Calculated properties

Calculations on a random solid solution of CaV0.875Sn0.125O3 (Pnma) with r2SCAN+U yield a volume of 11.0 Å³/atom. Calculations on C_{O} in laurionite-type lead iodide hydroxide (at the chemical potentials of the host's decomposition phases) with r2SCAN with HSE06 band edges (remark: further charges may be stable) yield a defect formation enthalpy with the Fermi energy at midgap of 5.21 eV. With r2SCAN with HSE06 band edges, we obtain for Va_{Ta} in β-tantalum oxynitride a PL band width W(300 K) for electron capture by the -3 state of 0.47 eV. With HSE06, we obtain for the Ta_{Hf}–Al_{Hf} pair in ordered Hf0.5Zr0.5O2 (Pc) (ordered alloy structure) (remark: some electrons of Al_Hf–Ta_Hf(-4) may be the host's own; Al_Hf–Ta_Hf(-4) may not be converged) a metastable transition level ε(-4/-3) measured from the VBM of 5.18 eV and a metastable transition level ε(-4/-3) measured down from the CBM of 0.40 eV. Calculations on the (11-2) surface of Pd5Ge (C2/m) (ending in 2 Pd over PdGe) with r²SCAN yield an isotropic part of the surface stress tensor (positive for tension) of 1.9 N/m. With r²SCAN, we obtain for Ru2HoSiC(100) surface (Cmcm) (outermost layer Ru2HoSiC, subsurface Ru2HoSiC) an isotropic part of the surface stress tensor (positive for tension) of 1.3 N/m. With r2SCAN with HSE06 band edges, we obtain for Va_{P} in zuktamrurite (iron diphosphide) (growth conditions giving the lowest defect formation energy) a formation energy E_f of the defect with charge +3 for a Fermi level at the top of the valence band of 1.26 eV, a formation energy E_f of the defect with charge +2 for a Fermi level at the top of the valence band of 1.56 eV, a formation energy E_f of the defect with charge +1 for a Fermi level at the top of the valence band of 2.21 eV, a formation energy E_f of the defect with charge 0 for a Fermi level at the top of the valence band of 3.09 eV and a formation energy E_f of the defect with charge -1 for a Fermi level at the top of the valence band of 4.11 eV. Calculations on the (100) surface of Ba2CaMgAl2F14 (C2/c) (ending in F over Ba, from the bulk band edges) with HSE06 yield a conduction band minimum below the vacuum level of -0.77 eV. With r2SCAN with HSE06 band edges, we obtain for Mg_{i} in wolframite-type magnesium molybdate (P2/c) (remark: further charges may be stable) a number of unpaired electrons per defect of charge +2 of 0.00 and a number of unpaired electrons per defect of charge +1 of 1. Calculations on Hg_{Zn} in ZnHg2S3 (Cmc2_1) (growth conditions giving the lowest defect formation energy) with r2SCAN with HSE06 band edges (remark: further charges may be stable) yield a defect formation enthalpy with the Fermi energy at midgap of 0.22 eV. With HSE06, we obtain for the (001) surface plane of boron carbide (B4C) (Cm) (outermost layer 2 B, subsurface BC, from the bulk band edges) a conduction band minimum below the vacuum level of 2.46 eV. Calculations on neutral Va_{Ca} in garnet-type Zn3Ca3Te2O12 (Ca-rich growth conditions) with r²SCAN yield an unrelaxed defect formation energy of 11.47 eV and a change in total magnetic moment of 2 μB. Calculations on the (001) surface of Sr2Au4Ge3Si (P-4m2) (ending in half a plane of Au over Ge) with r²SCAN yield a work function φ of 4.60 eV. Calculations on rhombohedral perovskite lanthanum chromium oxide(10-14) surface (outermost layer O, subsurface LaCrO) with r2SCAN+U yield a γ_surf of 1.48 J/m². Calculations on Mn on Sb's site in Sr2YSbO6 (P21/c) with HSE06 yield a transition level ε(0/+1) measured from the VBM of 0.45 eV, a donor ionization energy (0/+1) of 5.32 eV, an acceptor ionization energy (-1/0) of 0.86 eV, a transition level ε(-1/0) measured down from the CBM of 4.91 eV, a transition level ε(-2/-1) measured from the VBM of 3.59 eV and a transition level ε(-2/-1) measured down from the CBM of 2.18 eV. Calculations on TiAsSe(011) surface (Immm) (outermost layer Se, subsurface As) with r²SCAN yield a γ_surf of 0.46 J/m². Calculations on the (210) surface of HfO2 (Pca21) (ending in HfO over HfO and O) with r²SCAN yield an E_SS − E_V (filled surface states) of 0.55 eV and an isotropic part of the surface stress tensor (positive for tension) of -1.6 N/m. With r2SCAN+rVV10, we obtain for Bi2SnLa4(001) surface (I-42d) (outermost layer half a plane of La, subsurface Sn and, on the other side, outermost layer half a plane of La, subsurface 2 Bi) a surface energy γ̄ (mean of top and bottom surfaces) of 0.94 J/m² and a tensile surface stress averaged over both faces and all in-plane directions of 0.2 N/m. With HSE06, we obtain for Al on Hf's site in CuInHfS4 (Imma) an acceptor ionization energy (-1/0) of 0.02 eV and a transition level ε(-1/0) measured down from the CBM of 1.28 eV. Calculations on the (110) surface of Li4UO5 (I4/m) (ending in Li over O) with r²SCAN yield a surface relaxation Δz of the outer Li atoms (relative to the slab center, outward positive) of -0.15 Å. Calculations on the (100) surface plane of potassium perbromate (KBrO4) (Pnma) (outermost layer O, subsurface K, from the bulk band edges) with r²SCAN yield a VBM depth below vacuum of 7.51 eV. Calculations on vanadium replacing Cu in AlCu2BSe4 (I-4) (site at 0 0 0, multiplicity 2, Wyckoff letter a) with r2SCAN with HSE06 band edges yield a number of unpaired electrons per defect of charge +2 of 2, a number of unpaired electrons per defect of charge +1 of 3, a number of unpaired electrons per defect of charge 0 of 4, a number of unpaired electrons per defect of charge -1 of 3 and a number of unpaired electrons per defect of charge -2 of 4. With r²SCAN, we obtain for a random solid solution of (Ti0.75Zr0.25)2InN (P6_3/mmc) a mixing energy of 27.5 meV per atom, an Ω (regular solution model) of 0.293 eV per shared site, a crystal density of 6.75 g/cm³ and an excess volume relative to Vegard's law of 0.6 %. Calculations on EuC6 (P6_3/mmc) with r²SCAN yield a volume of 11.0 Å³/atom.